First-principles data

Pt3TeS2Se3 (space group Cm) by rVV10 -> ΔEf -0.37 eV/atom